Simulation summary

According to RPBE, substitutional Ta on the Sc sublattice at the Σ3 (112)/[1-10] STGB in L1_2 Al3Sc (Γ = 1/1.64 atoms/nm²) (remark: not checked against measurements) has a segregation energy from a substitutional site in bulk Al3Sc (negative if bound) (most stable site) of -0.65 eV.

At the RPBE level, Cu substituting for Sc at the coincidence interface of Al3Sc(111) with Si-terminated 3C-SiC(111) (one solute atom per 1.16 nm², matched at 4:13 surface cells, rotated by 13.9°, SiC strained by 4.1% and 4.1%) (remark: not checked against measurements; an idealized interface, with no sites tried inside the SiC) shows a segregation energy from a substitutional site in bulk Al3Sc (negative if bound) (most stable site) of -1.23 eV.